Simulation summary

| Crystal | Case | Method | Remark | Stable charge state q for any EF in the a-In3GaZn2O8 gap [e] |
|---|---|---|---|---|
| In substituting for Al near the a-Al2O3/a-In3GaZn2O8 interface | z = 0.4 Å into a-In3GaZn2O8 (z = 0 at interface 1), bonding neighbors: 5 O | HISS | one site in one model; shallow levels aren't counted | 0.00 |
| Sn on In's site near the interface of amorphous HfO2 on amorphous In3GaZn2O8 | 1.8 Å into the amorphous In3GaZn2O8 from interface 2, at a site bonded to 6 O | r2SCAN | one site in one model; shallow levels aren't counted | 1 |